{"formula": "β1-Cu3Al", "sg": "Fm-3m", "case": "Ir substituting for Al, 1 in 8", "xc": "r2SCAN", "energy of substitution [eV]": 1.3}